DFT results

- (W_MoV_S) pair in suspended monolayer 2H-MoS<sub>2</sub>: r²SCAN+rVV10 (remark: a lower bound, as the guest's own compounds aren't counted; not checked against measurements) E<sub>form</sub> of the neutral defect, Mo-rich, W reference: bcc bulk 1.80 eV, E<sub>form</sub> of the neutral defect, S-rich, W reference: bcc bulk 0.42 eV
- N on Se's site in free-standing monolayer WSe2 (2H) under 2% biaxial compression: rev-vdW-DF2 (remark: not checked against measurements) formation energy of the neutral defect relative to gas-phase N<sub>2</sub> and solid Se 0.84 eV